Computed values

r²SCAN+rVV10 predicts that the etch step (*O)SiF3 + HF(g) → *OH + SiF4(g) (HF breaking the last Si-O back bond; once the site has reacted with 2 HF) on silanol-terminated alpha-cristobalite SiO₂ (101) surface, 4.9 OH nm⁻², all single silanols (1.63 nm^2 surface supercell) has a zero-point correction to the activation barrier (from the adsorbed state) of -0.09 eV, a zero-point correction to the transition-state energy (relative to the separated reactants) of -0.01 eV, a zero-point correction to the adsorption energy before reaction of 0.09 eV and a zero-point correction to the reaction energy (from the separated reactants to the separated products) of 0.08 eV.

r²SCAN+rVV10 predicts that the reaction H* + H* → H2(g) (recombinative desorption) at the two atoms of one dimer (Si-H and Si-H) on Si₀.₅Ge₀.₅(001)-(2×1) at the Si in-plane lattice parameter (ε = −2.0%), otherwise clean (periodic surface cell, 2.36 nm²) (remark: one random arrangement of the alloy) has a zero-point correction to the activation barrier of -0.10 eV and a zero-point correction to the reaction energy (to the separated products) of -0.16 eV.